DFT results

Re segregated at the Σ5 (310)[001] symmetric tilt grain boundary in bcc Mo (Mo substitutional site, 2.1 Å off the boundary plane, 1 solute/0.78 nm²) was studied in DFT-r2SCAN (remark: this method missed its lab check), where its dopant or impurity segregation energy, bulk Mo substitutional site as zero (negative if trapped) equals -0.13 eV.

Ti(HCl)(NH2)CpCl adsorbed on N/Ti-terminated TiN(100) was studied in rev-vdW-DF2 (remark: this method missed its lab check; close to its periodic image, so may depend on the cell's size; some starts fell apart, so it may be short-lived), where its E_f [Ti(s)/CH4(g)/HCl(g)/NH3(g)/H2(g) references] equals 1.42 eV.

the gas-phase dissociative electron attachment e⁻ + GaCl2(OtBu) → GaCl2 + OtBu⁻ was studied in B2GP-PLYP-D3(BJ)//ωB97X-D3(BJ) (remark: not checked against measurements), where its 0 K thermochemical limit for the reaction equals 2.05 eV.

the reaction TaCl2(OH)(g) + e⁻ → TaCl2⁺(g) + OH(g) + 2e⁻ was studied in B2GP-PLYP-D3(BJ)//ωB97X-D3(BJ) (remark: not checked against measurements; a ground state's spin is unsure), where its 0 K thermochemical limit for the reaction equals 13.18 eV.

Within B2GP-PLYP-D3(BJ)//ωB97X-D3(BJ), gaseous MoCl2(CO)2 (name: dicarbonyldichloromolybdenum) (remark: the singlet is spin-contaminated, so the true gap is probably about twice this) is found to have a singlet–triplet electronic energy gap (E_S − E_T) of 0.19 eV.

Within DFT-r2SCAN, Cu at the coincidence interface of Ru(0001) with N-terminated wurtzite AlN(000-1) (substituting on the most open Ru site, one solute atom per 0.76 nm², matched at 4:3 surface cells, rotated by 30°, AlN strained by 0.5% and 0.5%) (remark: not checked against measurements; an idealized interface, with no sites tried inside the AlN) is found to have a dopant or impurity segregation energy, bulk Ru substitutional site as zero (negative if trapped) of -0.64 eV.

Within r2SCAN+rVV10, pseudomorphic Nb on V(100) is found to have an ε_∥ vs. own bcc (100) (+ tensile, − compressive) of -9.7 % and an ε_xx = ε_yy relative to fcc (100) at equal atomic volume (positive = tension) of 1.4 %.

gaseous cyclo[CH2CH2CH2CH2CH2] (at 10 Pa with 100 Pa N2 as the bath gas) was studied in unimolecular rate theory on ωB97M-V//PBE0-D3(BJ) (remark: this method missed its lab check on main-group rates; faster routes may be missing), where its common logarithm of the upper bound to the total one-step unimolecular thermal decomposition rate in s⁻¹ at 100 °C equals -38.2, its common logarithm of the upper bound to the total one-step unimolecular thermal decomposition rate in s⁻¹ at 200 °C equals -26.3, its common logarithm of the upper bound to the total one-step unimolecular thermal decomposition rate in s⁻¹ at 300 °C equals -18.5, its common logarithm of the upper bound to the total one-step unimolecular thermal decomposition rate in s⁻¹ at 400 °C equals -13.0 and its temperature at which the upper bound on the total single-step unimolecular decomposition rate constant reaches 0.01 s⁻¹ equals 760 °C.

A Cl atom (in Cl3Si; bonded to Si; one of 3 alike) of reacted SiCl4 (split into Cl3Si (on O) and Cl (with no bond to the surface)) on AlN (10-10) face with all top aluminum sites singly occupied by OH and all top nitrogen sites singly occupied by hydrogen (adsorbed at a surface density of 1.08 × 10¹⁴ per cm²) was studied in r2SCAN ΔSCF on r2SCAN+rVV10 geometries (remark: not checked against measurements; the surface is metastable, as it has a lower form; other products may be lower), where its Cl 2p3/2 core-level shift (CLS) from the line of Cl bound to Si in gas-phase SiCl4 equals -2.19 eV, its initial-state contribution to the chlorine 2p3/2 chemical shift from chlorine bonded to silicon in SiCl4 vapour equals -1.28 eV and its Cl 2p3/2 final-state shift (screening part only) vs. Si-bonded Cl in SiCl4(g) equals -0.91 eV.

the aqueous reaction HF + Si(OH)3(OAl(OH)2(H2O)) → SiF(OH)3 + Al(OH)3(H2O) (undissociated molecules at 1 mol/L in pure water, no explicit solvent) was studied in ωB97M-V/C-PCM//B3LYP-D4 (remark: checked against only a few measurements), where its reaction free energy at 25 °C equals -8.9 kJ mol⁻¹.

Within PBEsol ΔSCF on r2SCAN geometries, the C_O–Ge_Al complex in alpha-Al2O3 (space group R-3c, No. 167) (charge -1, atom: Ge with 1 C at 1.78 Å and 5 O at 1.90 to 2.16 Å, part of the defect) (remark: such values missed their lab check) is found to have a Ge 2p XPS chemical shift vs. Ge on the Al site (q = +1) of -2.16 eV.

Within RPBE//rev-vdW-DF2, the elementary step SiH3SiH2SiH2* + * → SiH2SiH2* + SiH3* on tetragonal WSi2(112) with Si termination (remark: not checked against measurements) is found to have a reaction energy for separately adsorbed reactants and products of -1.00 eV.

Within DFT-r2SCAN, Al on Si's site at the 30° Shockley partial in Si (space group Fd-3m) (Burgers vector 1/6⟨112⟩, line along ⟨110⟩, glide plane (111), core structure: glide set, with its core atoms paired along the line, one defect per 15.4 Å of line) (remark: this method missed its lab check) is found to have a defect–dislocation binding energy at E_F = E_V + 0.14 eV, positive for attraction of 0.34 eV and a defect–dislocation binding energy at E_F = E_V + 0.73 eV, positive for attraction of 0.34 eV.

The B_Si–Va_C complex in 4H-SiC (space group P6_3mc, No. 186) (4H polytype, charge -1, C1 symmetry, local vibrational mode: the highest of 2, mostly of atoms other than the defect's B, in a phonon gap) was studied in DFT-r2SCAN (remark: its lab check passed, but had no case like this), where its harm. freq. equals 707 cm-1, its harmonic vibrational frequency with the defect's ¹¹B replaced by ¹⁰B equals 708 cm-1 and its harmonic frequency with ¹³C replacing one ¹²C atom 1.63 Å from the defect's B equals 698 cm-1.

Si3Ge:Sb (P-4m2, 12.5% of Ge sites, [Sb] = 1.5×10²¹ cm⁻³) (neutral dopants arranged periodically in an ordered alloy, fixed undoped r2SCAN cell, without spin-orbit interaction) was studied in HSE06 on r2SCAN geometries (remark: not checked against measurements), where its rigid-band Fermi level above the CBM of the pristine host at the same electron density equals 0.540 eV and its density of states at the Fermi energy for a rigid-band model of the pristine host with equal electron density equals 6.8e+21 per eV per cm³.

the gas-phase reaction Mo(OtBu)6 → Mo(OH)(OtBu)5 + Me2C=CH2 was studied in r2SCAN-D4//PBE0-D3(BJ) (remark: not checked against measurements), where its reaction enthalpy at 298 K equals 55.5 kJ mol⁻¹.

the gas-phase reaction ZrMe4 + HF → ZrMe3F + CH4 was studied in ωB97M(2)//PBE0-D3(BJ) (remark: not checked against measurements), where its reaction enthalpy at 298 K equals -241.7 kJ mol⁻¹.

Within DFT-r2SCAN, a free-standing 2.18 nm thick (111) film of NiSi2 (space group Fm-3m) (21 atomic layers, both faces Si-terminated and cut 0.78 Å above the next Ni layer) is found to have a density of states at the Fermi level of 0.297 states/(eV atom).

the gas-phase dissociation TaO2(OH)⁺ → TaO(OH) + O⁺ was studied in ωB97M-V//ωB97X-D3(BJ) (remark: not checked against measurements; spin-contaminated), where its energy change on dissociation at 0 K equals 10.39 eV.

The reaction Mo(CO)6 → Mo(CO)5* + CO at a full inhibitor layer of trimethoxy(propyl)silane (bound by Si(nPr)(OMe)3 + H* → SiC5H13O2* + CH4O; 2.8 per nm²), less one molecule per cell, on amorphous SiO2 with 4.1 OH per 100 Å² of surface (1.45 nm² supercell) was studied in r2SCAN+rVV10 (remark: one patch of a glass that a learned potential made; the slab has a lower form), where its d_TS(Mo–O), reacting atoms equals 2.71 angstrom and its d_TS(Mo–C), reacting atoms equals 2.80 angstrom.

the aqueous cleavage of the Si-Si bond of SiH2(OH)-SiH2PH2 (a cluster model of phosphorus-doped silicon) by F⁻ (3 additional explicit water molecules, 1 M etchant, associative mechanism) was studied in ωB97M-V/SMD//B3LYP-D4 (remark: this method missed its lab check), where its Gibbs free energy change from the separated reactants to the product complex at 25 °C equals -62.8 kJ mol⁻¹.

Within LAK + Landauer transport, the hcp Ru(0001) / 3 atomic planes of Ta-terminated WC-type TaN(0001) / hcp Ru(0001) junction (bottom layer first, near-coincidence cell with 16, 13 and 16 surface unit cells, strain no more than 1.4%, twist angles between neighbouring crystals' close-packed directions θ_1 = 14°, θ_2 = 14°) (remark: the same calculation in r2SCAN missed its lab check on sharp joins of pure metals; an idealized interface; a layer is distorted or partly rebuilt; a lower structure may exist) is found to have a specific resistance of 1.17 fΩ m², a mean electron reflection probability of 66.3 % and a Landauer conductance per unit area of 0.5678 ×10¹⁵ S/m².

The reaction BuSH → SH* + C4H9* (BuSH = butanethiol) on bare Ta(110) (1.23 nm² cell, gas at 10 Pa) was studied in transition-state theory on rev-vdW-DF2//r2SCAN+rVV10 (remark: this method missed its lab check on sticking probabilities; a lower path may exist; with estimated vibrations), where its log10 of the net turnover frequency in s⁻¹ at 150 °C, neglecting competing reactions equals 4.4, its log10 of the net turnover frequency in s⁻¹ at 250 °C, neglecting competing reactions equals 4.4, its log10 of the net turnover frequency in s⁻¹ at 350 °C, neglecting competing reactions equals 4.3 and its log10 of the net turnover frequency in s⁻¹ at 450 °C, neglecting competing reactions equals 4.3.

Within rev-vdW-DF2, a SiHN(CH3)2 surface species on NiSi(010) with Ni and Si in the outermost layer (axis lengths b < a < c) (remark: this method missed its lab check) is found to have an E_f (vs. CH4(g), NH3(g), SiH4(g), H2(g)) of -0.33 eV.